First-principles data

BrINbSe₂ (P-1), sheet, 4-layer stack / rVV10 / electron affinity 4.36 eV
C₅Ta₂W₃ (Cm), Mo-on-W substitution (site 2 of 2), site fraction 1/9 / r2SCAN+SOC / density of states within about 0.4 eV of the Fermi level 0.478 states/eV per atom
MnO₂ (manganese(IV) oxide), (001) film, approximately 10 Å thick, with S on the outermost O sites / PBEsol+DMFT / calculated band gap 0.00 eV
CSb₂Ti₄, (001) film, slab thickness of about 14 Å, surface indexed in the ordered cell / DFT (PBEsol) / density of states within about 0.2 eV of the Fermi level 0.983 states/eV per atom
Na2HfI6 (R-3) / PET-OMat-S+D3(BJ) (machine-learned potential) / elastic constant C44 6.80 GPa / Poisson's ratio (Hill average) 0.257
VIr8, (110) film, about 11 Å thick ({100} on the underlying cubic axes), with Co for the outermost Ir / HSE06 hybrid DFT (remark: doubtful: the result may owe much to the strain of another method's geometry) / density of states within about 0.2 eV of the Fermi level 0.392 states/eV per atom / spin polarisation near the Fermi level -5.84 %
TiCl₂ (titanium(II) chloride) (Fmm2), Zr-on-Ti substitution, site fraction 1/12 / r2SCAN+D3(BJ) / substitution energy -0.47 eV
RuSn₃Y (I4mm), Sc-on-Y substitution, site fraction 1/5 / DFT (PBEsol) / density of states within about 0.4 eV of the Fermi level 0.422 states/eV per atom
Al₆IrSi₂ (P31m), Ru-on-Ir substitution, site fraction 1/6 / DFT (PBEsol) (remark: doubtful) / density of states within about 0.4 eV of the Fermi level 0.270 states/eV per atom
GeNi₅ (C2/m) / HSE06 hybrid DFT / calculated band gap 0.00 eV
PuRu (Pm-3m), (110) surface plane, 7.0 Å thin film / PBEsol+SOC (remark: doubtful) / work function 3.36 eV
CdZn5SSe5 (Cm), neutral Zn vacancy (site 4 of 5), 36-atom cell, from the pure elements / r2SCAN meta-GGA / formation energy 3.75 eV